Task: estimate the DFT (r2SCAN) result for La2MgSn8 (P4/mmm).
Answer: E_f -0.38 eV/atom

Q: What does r2SCAN+rVV10 give for C9H8N2O (P-1)?
A: The hole effective mass m_h* at 26° from [100] is 1.5 m₀, the hole mass m_h at 17 degrees from [111] is 3.0 m₀ and the hole mass m_h at 17 degrees from [01−1] is 6.8 m₀.

Task: estimate the r2SCAN+rVV10 result for BaSnAsO (P63mc).
Answer: free-carrier plasma frequency 3.98 eV, root-mean-square Fermi velocity 7.38 ×10⁵ m/s, bulk resistivity × electron mean free path 23.8 ×10⁻¹⁶ Ω m², smallest principal plasma frequency 1.11 eV, max. plasma freq. 4.81 eV and ρλ product along the best axis 16.3 ×10⁻¹⁶ Ω m²

Q: What does hybrid DFT (HSE06) give for SrLaMnSbO6 (Pc)?
A: The maximum absolute local magnetic moment on Mn (atomic-sphere integration) is 4.22 μ_B.

Task: estimate the DFT (r2SCAN) result for Sr6Rh2Pd (P-31m).
Answer: abs. cross section per particle volume (small sphere in water, 400–700 nm) 35 μm²/μm³ and abs. cross section per particle volume (small sphere in water, 700–1350 nm) 8.1 μm²/μm³

Task: estimate the DFT (r2SCAN) result for CsP2IO8 (C2/m).
Answer: m_h* along b 1.4 m₀, hole effective mass m_h* at 5° from [100] 3.1 m₀ and hole effective mass at 5° from the normal to the ab plane 13 m₀

Q: What does r2SCAN+rVV10 give for C7H7NO5U (P-1)?
A: The stiffness coefficient c11 is 71.0 GPa, the stiffness coefficient c12 is 15.0 GPa, the stiffness coefficient c13 is 9.1 GPa, the stiffness coefficient c22 is 26.9 GPa, the stiffness coefficient c23 is 9.8 GPa and the stiffness coefficient c33 is 24.3 GPa.

Task: estimate the DFT (r2SCAN) result for Zr6PtIn2 (P-62m).
Answer: rigidity modulus 51.9 GPa, elastic modulus (E) 134 GPa, ν 0.29, crystal density 8.04 g/cm³, bulk modulus 106 GPa and A^U 0.05